Crystal  Symmetry  System  Theory  Remark  Mean electron mass [electron masses]
Cd2Zn6S7Se  P3m1  -  PW91  -  0.16
BiMgSbSe4  C2/m  [100] axis strained by +2%, remaining dimensions unchanged  DFT (PBE)  doubtful: the differences between the cells may be largely numerical noise or rounding  0.28
Au2Na4SbAs  Amm2  +1.5% biaxial strain parallel to (100), zero out-of-plane strain  DFT (PBEsol)  doubtful  0.13
ferroelectric lithium metaniobate  -  ε_biax = -0.75% in the (0001) plane  SCAN  doubtful  1.10
Rb2PtC2  P-3m1  -  DFT (PBEsol)  -  0.29
Sb2AsPO10  C2  -1.5% uniaxial strain along [001]  DFT (PBE)  -  0.54
MgCdZn2O4  Pmm2  -1% biaxial strain in the (100) plane  r2SCAN meta-GGA  -  0.22
sodium hexafluoroscandate  Fm-3m  lattice fixed to that of Na3AlF6  r2SCAN meta-GGA  doubtful: a control may not isolate what it is meant to, or may not be quite as described  0.59
Sn2GeSi3N8  Pm  +1% biaxial strain in the (001) plane  GLLB-SC  -  0.34
In2AlP2As  P3m1  on the lattice of Ga2AlP2As  WC  -  0.34
Ga2AlScN4  R3m  -  optB88-vdW  -  0.35
GaAlSb2  P3m1  -  MS2  -  0.06